Compound  Space group  Case  Theory  Electron affinity [eV]
Sr7Hf(BO3)6  R-3  (31-42) surface, ending in 2 O over O and BO, from the bulk band edges  HSE  0.51
ZnIn2SnO6  R3  (11-20) surface, ending in O over O and O, from the bulk band edges  HSE  5.21
(112)-oriented tetragonal BaMnAsF surface  P4/nmm, tetragonal  top layer BaAs, then Mn2F2, from the bulk band edges  HSE  2.12
(101)-oriented tetragonal copper indium aluminum sulfide Cu2InAlS4 surface  I-4, tetragonal  top layer S, then Al, from the bulk band edges  r²SCAN  4.37
(011)-oriented orthorhombic SrYCuSe2S surface  Cmcm, orthorhombic  top layer Cu, then Se, from the bulk band edges  HSE  4.01
(001)-oriented triclinic thallium niobium sulfide Tl4Nb2S11 surface  P-1, triclinic  top layer S, then Tl, from the bulk band edges  HSE  3.51
(40-1)-oriented monoclinic Sn2TeSe6 surface  C2/m, monoclinic  top layer Se, then Sn, from the bulk band edges  HSE  5.13
(100)-oriented monoclinic barium vanadium oxide Ba3V4O13 surface  C2/c, monoclinic  top layer Ba, then 2 O, from the bulk band edges  r²SCAN  2.50
(110)-oriented tetragonal Cd2OSe surface  I-42d, tetragonal  top layer Cd, then OSe, from the bulk band edges  HSE  5.28
Sc6WO12  R-3  (10-11) surface, ending in 2 O over Sc, from the bulk band edges  r²SCAN  3.55
FePdTeO6  P42nm  (101) surface, ending in O over FeO, from the bulk band edges  HSE  6.01
(01-15)-oriented rhombohedral gallium sulfide Ga2S3 surface  R-3m, rhombohedral  top layer S, then Ga2S, from the bulk band edges  r2SCAN+rVV10  5.42
(101)-oriented orthorhombic Sr3BCNCl2 surface  Pnma, orthorhombic  top layer half a layer of Sr, then C, half a layer of Sr and Cl, from the bulk band edges  HSE  0.68
(001)-oriented monoclinic Ba2La(CO3)3F surface  P2_1/m, monoclinic  top layer O, then C, from the bulk band edges  r²SCAN  1.16
(100)-oriented monoclinic wolframite-type CuWO4 surface  -  top layer half a layer of Cu, then O, from the bulk band edges  r²SCAN  5.55
(001)-oriented K2NiF4-type Sr2SnO4 surface  I4/mmm, tetragonal  top layer O, then Sr, from the bulk band edges  r²SCAN  1.04
(110)-oriented tetragonal Ba2CuGe2O7 surface  P-42_1m, tetragonal  top layer Ba, then 2 O, from the bulk band edges  r²SCAN  2.61
(211)-oriented cubic Ag3Sn2Ge3P6 surface  I-43m, cubic  top layer Ge2P2, then 2 Ag, from the bulk band edges  r²SCAN  4.59
(110)-oriented melilite-type Sr2MnSi2O7 surface  -  top layer Sr, then 2 O, from the bulk band edges  HSE  0.51
(010)-oriented orthorhombic scandium vanadium oxide ScVO4 surface  Cmcm, orthorhombic  top layer half a layer of Sc, then 2 O, from the bulk band edges  HSE  5.05
Sr2CaWO6  P21/c  (10-1) surface, ending in O over O and O, from the bulk band edges  HSE  2.48
BiMg2VO6  Cmcm  (010) surface, ending in half a plane of O over BiMg2, from the bulk band edges  r²SCAN  1.49
(11-3)-oriented monoclinic yttrium copper iron oxide Y2CuFeO6 surface  P2_1/c, monoclinic  top layer O, then 3 O, from the bulk band edges  HSE  5.00
RbBF4  Pnma  (210) surface, ending in F over F and RbBF2, from the bulk band edges  HSE  0.39
(13-3)-oriented β-Li2TiO3 surface  -  top layer Li2TiO3, then Li2TiO3, from the bulk band edges  r²SCAN  2.84
(010)-oriented monoclinic magnesium zinc sulfide MgZn3S4 surface  Pm, monoclinic  top layer Zn2S2, then MgZnS2, from the bulk band edges  HSE  3.45
RbBaTaS4  Pnma  (100) surface, ending in Rb over 2 S, S, Ta and BaS, from the bulk band edges  HSE  2.56
(110)-oriented orthorhombic cesium copper bromide CsCuBr3 surface  C222_1, orthorhombic  top layer Cs, then Br, from the bulk band edges  HSE  4.22
(010)-oriented triclinic strontium platinum zirconium oxide Sr4PtZr3O12 surface  P-1, triclinic  top layer O, then O and Sr2PtZrO2, from the bulk band edges  HSE  2.89
(110)-oriented orthorhombic copper cobalt fluoride CuCoF4 surface  Cmmm, orthorhombic  top layer half a layer of Cu, then F, from the bulk band edges  HSE  4.56
(100)-oriented orthorhombic palladium oxide PdO2 surface  Pnnm, orthorhombic  top layer O, then Pd, from the bulk band edges  r²SCAN  6.94
(22-1)-oriented β-RuP4 surface  -  top layer 2 P, then Ru3P8, from the bulk band edges  HSE  3.73